Within hybrid DFT (HSE06), the (010) surface of TiSiO4 in P21/c (8.8 Å film) is found to have a calculated energy band gap of 3.99 eV. Within DFT-PBEsol, tetragonal PdAsO$_{4}$ in I4$_{1}$md, #109 (remark: without LO-TO splitting) is found to have a highest-frequency Γ mode without LO–TO splitting of 678 cm-1. the (010) orthorhombic Pd-Ni compound Pd$_{5}$Ni$_{4}$ surface in Immm, #71 (8.0 Å thick film) was studied in DFT-PBEsol, where its net magnetization equals 0.57 μB per atom. Within hybrid DFT (HSE06), the neutral Ti self-interstitial in orthorhombic titanium nitride (Ti$_{4}$N$_{3}$) in Cmmm, #65 (in the nitrogen-rich limit, using a cell of 28 atoms) (remark: doubtful: it includes the strain energy of another functional's geometry) is found to have a defect formation enthalpy ΔH$_{f}$ of 10.33 eV. Neutral antisite Ti on the W sublattice in cubic Ti-Ta-W-Mo compound TiTaWMo in F$\bar{4}$3m, #216 (32-atom supercell) was studied in DFT-PBEsol, where its N(E) within ~0.4 eV of E$_{F}$ equals 1.180 states/eV per atom. tetragonal Zr-Ni-Li-Ag compound Zr$_{4}$Ni$_{4}$LiAg in P4/m, #83 was studied in SevenNet-l3i5 (machine-learned potential), where its polycrystalline shear modulus in the Voigt-Reuss-Hill approximation equals 35.09 GPa, its Hill Young's modulus E$_{H}$ equals 96.07 GPa, its highest zone-center phonon frequency of the computed cell equals 334.6 cm-1, its mixing energy relative to Zr$_{2}$Ni$_{2}$Ag and Zr$_{2}$Ni$_{2}$Li in the P4/mbm structure equals -6.364 meV/atom, its Poisson's ratio from the Hill-averaged bulk and shear moduli equals 0.369 and its speed of sound (longitudinal, polycrystalline) equals 4.871 km s⁻¹. An In substitutional on Sn in trigonal La-Rh-Al-Sn compound La$_{3}$RhAl$_{3}$Sn$_{2}$ in P31m, #157 (site fraction 1/6) was studied in PET-OMAD-S (machine-learned potential), where its energy of substitution equals 0.51 eV. Within HSE12s, the (100) tetragonal Pt-Ni-Ga compound Pt$_{4}$Ni$_{3}$Ga surface in I4/mmm, #139 (7.7 Å thick film) (remark: doubtful: it includes the strain energy of another functional's geometry) is found to have a surface energy per unit area of 1.77 J m-2.